First-principles data

Calculations on the band of the Si-O stretch of O bonded to Mo and Si (mixed with the symmetric Mo-O stretch of O bonded to Mo and Si; the higher in wavenumber of 2 such; one mode per cell) at the reacting site before the step O-H* + (O)2MoCl3* → (O)3MoCl2* + HCl (earlier: MoCl5 binds at O-H and loses Cl as HCl, then the grafted group loses Cl as HCl to another O-H) on OH-terminated amorphous SiO2 (4.1 OH nm⁻²) (1.5 nm² cell) with rev-vdW-DF2 (remark: such values missed their lab check in r2SCAN+rVV10; one small patch, and a learned potential made the glass) yield a harmonic normal-mode frequency of 929 cm-1. With r²SCAN+rVV10, we obtain for a gain peak (mostly the bend of NH bonded to two Si) in the infrared difference spectrum (after less before, reacting groups only, field normal to the surface, 20 cm-1 line width) of the step N-H* + HfBr4 → N-HfBr3* + HBr on β-Si3N4(0001) (NH2: 6.0 nm⁻², NH: 6.0 nm⁻²) (1.5 nm² cell) (remark: such values missed their lab check in r2SCAN+rVV10; the product may have lower forms) a harmonic normal-mode frequency of 1159 cm-1.